## amorphous 3:2:1 indium-gallium-zinc oxide, O atom (bonded to 1 Ga and 2 Zn; 2.83 Å from the defect) at an O vacancy holding one H (charge -1; as H on metal; the missing O was bonded to 2 In, 1 Ga and 1 Zn; nearest metals Ga at 1.6 Å, In at 2.1 Å, In at 2.2 Å, Zn at 2.9 Å and Zn at 3.0 Å)
LAK on r2SCAN geometries results
remark: such values missed their lab check; a learned potential made the glass; it may ionize in a larger cell; metals trap two of the electrons, and in HSE06 such forms are almost never as stable as charge +1
¹⁷O quadrupolar coupling constant C_Q: -3.27 MHz

## amorphous In-Ga-Zn oxide (In:Ga:Zn = 1:2:1), O atom (bonded to 1 In, 2 Ga and 1 Zn; 3.43 Å from the defect) at interstitial H (charge +1; as a hydroxyl; nearest metals Ga at 2.3 Å, In at 2.6 Å, Ga at 2.8 Å, Ga at 2.8 Å and Ga at 2.9 Å)
DFT-r2SCAN results
remark: such values missed their lab check; a learned potential made the glass
¹⁷O quadrupolar coupling constant C_Q: 2.19 MHz
EFG asymmetry parameter η: 0.49

## amorphous Ga2O3 (a-Ga2O3), O atom (bonded to 3 Ga; 3.49 Å from the defect) at an O vacancy holding two H (charge 0; as two H on metals; the missing O was bonded to 3 Ga; nearest metals Ga at 1.8 Å, Ga at 1.9 Å, Ga at 2.0 Å, Ga at 2.8 Å and Ga at 3.2 Å)
DFT-r2SCAN results
remark: such values missed their lab check; a learned potential made the glass
¹⁷O quadrupolar coupling constant C_Q: 7.34 MHz
EFG asymmetry parameter η: 0.33

## amorphous indium-zinc oxide (2:1 In:Zn), O atom (bonded to 3 In and 1 Zn; 3.87 Å from the defect) at an O vacancy (charge +2; the missing O was bonded to 4 In and 1 Zn; nearest metals Zn at 2.3 Å, In at 2.4 Å, In at 2.4 Å, In at 2.5 Å and In at 2.8 Å)
LAK on r2SCAN geometries results
remark: such values missed their lab check; a learned potential made the glass; includes a lasting rearrangement of the glass
¹⁷O quadrupolar coupling constant C_Q: -1.14 MHz

## amorphous In-Ga-Zn oxide (In:Ga:Zn = 1:4:1), O atom (bonded to 1 In and 2 Ga; 3.42 Å from the defect) at interstitial H (charge -1; as H on metal; nearest metals Ga at 1.7 Å, Zn at 1.9 Å, Zn at 2.6 Å, Ga at 3.1 Å and Ga at 3.3 Å)
HSE06 on r2SCAN geometries results
remark: such values missed their lab check; a learned potential made the glass; usually not the lowest form at this charge
¹⁷O quadrupolar coupling constant C_Q: 5.65 MHz

## amorphous 3:1:2 indium-gallium-zinc oxide, O atom (bonded to 2 In, 1 Ga and 1 Zn; 3.56 Å from the defect) at an O vacancy (charge +2; the missing O was bonded to 4 In; nearest metals In at 2.3 Å, In at 2.4 Å, In at 2.5 Å, In at 2.6 Å and Ga at 3.5 Å)
HSE06 on r2SCAN geometries results
remark: such values missed their lab check; a learned potential made the glass
¹⁷O quadrupolar coupling constant C_Q: 2.94 MHz

## amorphous indium-gallium oxide (1:5 In:Ga), O atom (bonded to 1 In and 2 Ga; 2.08 Å from the defect) at an O vacancy (charge +2; the missing O was bonded to 3 Ga; nearest metals Ga at 1.9 Å, Ga at 1.9 Å, Ga at 2.0 Å, Ga at 3.5 Å and Ga at 3.6 Å)
DFT-r2SCAN results
remark: such values missed their lab check; a learned potential made the glass
¹⁷O quadrupolar coupling constant C_Q: 6.05 MHz
EFG asymmetry parameter η: 0.58

## amorphous Ga-Zn oxide (Ga:Zn = 5:1), O atom (bonded to 2 Ga and 1 Zn; 3.14 Å from the defect) at interstitial H (charge +1; as a hydroxyl; nearest metals Ga at 2.5 Å, Ga at 2.6 Å, Ga at 2.6 Å, Ga at 2.7 Å and Ga at 3.3 Å)
LAK on r2SCAN geometries results
remark: such values missed their lab check; a learned potential made the glass; includes a lasting rearrangement of the glass
¹⁷O quadrupolar coupling constant C_Q: 3.35 MHz

## amorphous indium-zinc oxide (1:1 In:Zn), O atom (bonded to 3 In; 3.26 Å from the defect) at an O vacancy (charge 0; the missing O was bonded to 1 In and 3 Zn; nearest metals In at 1.9 Å, Zn at 2.0 Å, Zn at 2.3 Å, Zn at 2.4 Å and In at 2.9 Å)
HSE06 on r2SCAN geometries results
remark: such values missed their lab check; a learned potential made the glass; it may ionize in a larger cell
¹⁷O quadrupolar coupling constant C_Q: 2.90 MHz

## amorphous indium-zinc oxide (1:2 In:Zn), O atom (bonded to 2 In and 2 Zn at 1.94 to 2.34 Å), undefected host, quenched structure no. 6
HSE06 on r2SCAN geometries results
remark: such values missed their lab check; a learned potential made the glass
¹⁷O quadrupolar coupling constant C_Q: -2.19 MHz

## amorphous gallium-zinc oxide (2:1 Ga:Zn), O atom (bonded to 3 Ga at 1.83 to 2.03 Å), undefected host, quenched structure no. 4
HSE06 on r2SCAN geometries results
remark: such values missed their lab check; a learned potential made the glass; the sign means little, as η is near 1
¹⁷O quadrupolar coupling constant C_Q: 5.22 MHz

## amorphous 5:1:3 indium-gallium-zinc oxide, O atom (bonded to 3 In and 1 Zn; to 4 In without the defect; 2.41 Å from the defect) at an O vacancy (charge +2; the missing O was bonded to 3 In and 1 Zn; nearest metals Zn at 2.2 Å, In at 2.4 Å, In at 2.5 Å, In at 2.6 Å and In at 3.0 Å)
DFT-r2SCAN results
remark: such values missed their lab check; a learned potential made the glass
¹⁷O quadrupolar coupling constant C_Q: -1.78 MHz
EFG asymmetry parameter η: 0.68

## amorphous 10:1:1 indium-gallium-zinc oxide, O atom (bonded to 3 In and 1 Ga; 3.34 Å from the defect) at interstitial H (charge +1; as a hydroxyl; nearest metals In at 2.7 Å, In at 2.7 Å, In at 2.7 Å, In at 3.2 Å and In at 3.2 Å)
DFT-r2SCAN results
remark: such values missed their lab check; a learned potential made the glass; the structure isn't a minimum in HSE06
¹⁷O quadrupolar coupling constant C_Q: -2.81 MHz
EFG asymmetry parameter η: 0.17

## amorphous indium-zinc oxide (1:3 In:Zn), O atom (bonded to 2 In and 2 Zn; 3.91 Å from the defect) at an O vacancy with one H 3.9 Å away (charge -1; as H on metal; the missing O was bonded to 1 In and 3 Zn; the metals nearest to the vacant site are Zn at 1.5 Å, Zn at 1.7 Å, Zn at 1.8 Å, Zn at 2.6 Å and Zn at 2.9 Å)
LAK on r2SCAN geometries results
remark: such values missed their lab check; a learned potential made the glass; metals trap two of the electrons, and in HSE06 such forms are almost never as stable as charge +1; the sign means little, as η is near 1
¹⁷O quadrupolar coupling constant C_Q: -2.04 MHz

## amorphous indium-gallium oxide (3:1 In:Ga), O atom (bonded to 3 In and 1 Ga; 3.88 Å from the defect) at interstitial H (charge -1; as H on metal; nearest metals Ga at 1.7 Å, In at 2.0 Å, Ga at 2.6 Å, In at 3.6 Å and Ga at 3.7 Å)
HSE06 on r2SCAN geometries results
remark: such values missed their lab check; a learned potential made the glass; usually not the lowest form at this charge
¹⁷O quadrupolar coupling constant C_Q: 2.62 MHz

## amorphous In-Zn oxide (In:Zn = 1:5), O atom (bonded to 2 In and 2 Zn; 3.82 Å from the defect) at an O vacancy with one H 4.0 Å away (charge -1; as H on metal; the missing O was bonded to 4 Zn; the metals nearest to the vacant site are In at 1.9 Å, Zn at 2.0 Å, Zn at 2.0 Å, Zn at 2.0 Å and In at 3.2 Å)
LAK on r2SCAN geometries results
remark: such values missed their lab check; a learned potential made the glass; it may ionize in a larger cell; metals trap two of the electrons, and in HSE06 such forms are almost never as stable as charge +1; the sign means little, as η is near 1
¹⁷O quadrupolar coupling constant C_Q: -2.68 MHz

## amorphous gallium-zinc oxide (1:2 Ga:Zn), O atom (bonded to 2 Ga and 2 Zn; 3.91 Å from the defect) at an O vacancy holding one H (charge -1; as H on metal; the missing O was bonded to 1 Ga and 2 Zn; nearest metals Zn at 1.3 Å, Zn at 2.0 Å, Ga at 2.7 Å, Ga at 3.2 Å and Ga at 3.4 Å)
HSE06 on r2SCAN geometries results
remark: such values missed their lab check; a learned potential made the glass; metals trap two of the electrons, and in HSE06 such forms are almost never as stable as charge +1
¹⁷O quadrupolar coupling constant C_Q: -2.78 MHz

## reduced-density amorphous InGaZnO4 (ρ = 5.24 g cm⁻³), O atom (bonded to 2 Ga and 1 Zn; 3.98 Å from the defect) at an O vacancy (charge +2; the missing O was bonded to 1 In and 2 Ga; nearest metals Ga at 2.0 Å, In at 2.6 Å, Zn at 2.8 Å, Ga at 2.8 Å and Ga at 3.2 Å)
HSE06 on r2SCAN geometries results
remark: such values missed their lab check; a learned potential made the glass; includes a lasting rearrangement of the glass; the sign means little, as η is near 1
¹⁷O quadrupolar coupling constant C_Q: 5.49 MHz

## amorphous gallium-zinc oxide (1:5 Ga:Zn), O atom (bonded to 1 Ga and 3 Zn; 2.71 Å from the defect) at an O vacancy holding one H (charge +1; as H on metal; the missing O was bonded to 1 Ga and 2 Zn; nearest metals Zn at 1.7 Å, Zn at 1.9 Å, Ga at 2.4 Å, Zn at 2.8 Å and Zn at 2.8 Å)
DFT-r2SCAN results
remark: such values missed their lab check; a learned potential made the glass
¹⁷O quadrupolar coupling constant C_Q: -2.96 MHz
EFG asymmetry parameter η: 0.17

## amorphous indium-zinc oxide (5:1 In:Zn), O atom (bonded to 3 In and 1 Zn; 3.90 Å from the defect) at an O vacancy holding two H (charge 0; as two H on metals; the missing O was bonded to 3 In; nearest metals In at 1.8 Å, In at 2.2 Å, In at 2.3 Å, In at 3.1 Å and In at 3.3 Å)
DFT-r2SCAN results
remark: such values missed their lab check; a learned potential made the glass; includes a lasting rearrangement of the glass
¹⁷O quadrupolar coupling constant C_Q: -4.14 MHz
EFG asymmetry parameter η: 0.60

## amorphous Ga-Zn oxide (Ga:Zn = 1:1), O atom (bonded to 1 Ga and 2 Zn; 2.13 Å from the defect) at an O vacancy holding two H (charge +2; as one H on metal and a hydroxyl; the missing O was bonded to 2 Ga and 1 Zn; nearest metals Ga at 1.5 Å, Zn at 2.4 Å, Ga at 2.5 Å, Zn at 3.1 Å and Zn at 3.3 Å)
DFT-r2SCAN results
remark: such values missed their lab check; a learned potential made the glass
¹⁷O quadrupolar coupling constant C_Q: 4.12 MHz
EFG asymmetry parameter η: 0.32

## amorphous indium-gallium oxide (1:2 In:Ga), O atom (bonded to 1 In and 2 Ga; 3.36 Å from the defect) at interstitial H (charge -1; as a hydroxyl; nearest metals Ga at 2.4 Å, Ga at 2.5 Å, Ga at 2.8 Å, In at 2.9 Å and In at 3.2 Å)
LAK on r2SCAN geometries results
remark: such values missed their lab check; a learned potential made the glass; metals trap two of the electrons, and in HSE06 such forms are almost never as stable as charge +1; includes a lasting rearrangement of the glass
¹⁷O quadrupolar coupling constant C_Q: 4.54 MHz

## amorphous 2:1:3 indium-gallium-zinc oxide, O atom (bonded to 1 In and 2 Ga; 3.41 Å from the defect) at an O vacancy holding one H (charge -1; as H on metal; the missing O was bonded to 2 In and 1 Ga; nearest metals In at 1.9 Å, Ga at 1.9 Å, In at 2.4 Å, Zn at 2.6 Å and Zn at 3.3 Å)
DFT-r2SCAN results
remark: such values missed their lab check; a learned potential made the glass; it may ionize in a larger cell; metals trap two of the electrons, and in HSE06 such forms are almost never as stable as charge +1
¹⁷O quadrupolar coupling constant C_Q: 3.62 MHz
EFG asymmetry parameter η: 0.53

## amorphous In-Ga oxide (In:Ga = 2:1), O atom (bonded to 3 In and 1 Ga at 1.90 to 2.35 Å), defect-free, quenched sample 4
HSE06 on r2SCAN geometries results
remark: such values missed their lab check; a learned potential made the glass
¹⁷O quadrupolar coupling constant C_Q: -2.42 MHz